Computed values

Calculations on Si: silicon with 1 As and 1 B added, and 3 Si removed, structure 6da078 with PBEsol yield an energy from the start of -0.24 eV.